Compound  Symmetry  experiment  Functional  Remark  E<sub>form</sub> [eV per atom]
YPtAl  Pnma, no. 62  -  vdW-DF2  doubtful: it includes the strain energy of another functional's geometry  -1.17
Y<sub>2</sub>NiPdAs<sub>2</sub>  Pmc2<sub>1</sub>, no. 26  -  PBEsol  -  -1.15
beta-Mn<sub>2</sub>V<sub>2</sub>O<sub>7</sub>  C2/m, no. 12  -  HSE06  -  -2.34
Ta<sub>3</sub>TiCu<sub>6</sub>Ga<sub>2</sub>  Cm, no. 8  -  HSE06  -  0.06
Ca2NiC2  P-3m1  -  PBEsol  -  -0.14
BaTiO3  C2221  BaTiO3 (P4mm): formation enthalpy -1659.8 kJ/mol (298 K)  vdW-DF-C09  doubtful: it includes the strain energy of another functional's geometry  -3.49
Ni<sub>5</sub>Ru<sub>3</sub>Si<sub>12</sub>  C222, no. 21  -  MACE-MPA-0 (machine-learned potential)  -  -0.33
ScTi<sub>3</sub>Co<sub>2</sub>Ni<sub>6</sub>  Cm, no. 8  -  HSE06  doubtful: it includes the strain energy of another functional's geometry  -0.14
YAlCO  P6<sub>3</sub>mc, no. 186  -  r2SCAN  -  -1.88
InGaAl4Sb4As2  Cm, no. 8  -  r2SCAN+D3(BJ)  doubtful: it includes the strain energy of another functional's geometry  -0.29
Ta<sub>2</sub>WMoC<sub>4</sub>  P3m1, no. 156  -  r2SCAN+SOC  doubtful: it includes the strain energy of another functional's geometry  -0.25
HfMoSi  P-62m, no. 189  -  PBEsol  -  -0.68
BaLaGe<sub>2</sub>  Cmcm, no. 63  -  r2SCAN  -  -0.81
RbTlAu<sub>2</sub>I<sub>4</sub>  I222, no. 23  -  HSE06  -  -0.74
Li<sub>5</sub>Sc<sub>3</sub>  Cmmm, no. 65  -  HSE06  -  0.24
CdMg3S3Se  Amm2  -  optB88-vdW  doubtful: it includes the strain energy of another functional's geometry  -1.38
Mo<sub>12</sub>Sn<sub>3</sub>Pb  Fm-3, no. 202  -  PET-OMat-S (machine-learned potential)  -  0.17
Sr4Ti2MoRuO12  I4/mmm, no. 139  -  PBEsol  -  -2.78
Ti<sub>8</sub>In  I4/mmm, no. 139  -  r2SCAN  doubtful: it includes the strain energy of another functional's geometry  -0.06
Sc<sub>6</sub>BiSe<sub>3</sub>  P2<sub>1</sub>/m, no. 11  -  r2SCAN+rVV10  -  -1.24
RbPtO6I  P312  -  TM  doubtful: it includes the strain energy of another functional's geometry  -0.84
Ba<sub>3</sub>Mg<sub>2</sub>Zn  P4/mmm, no. 123  -  MACE-MPA-0 (machine-learned potential)  -  -0.09
RbAgS<sub>3</sub>  C2/c, no. 15  -  HSE06  -  -0.46
RuPd<sub>3</sub>Si<sub>3</sub>Ge  Pm, no. 6  -  HSE06  doubtful: it includes the strain energy of another functional's geometry  -0.65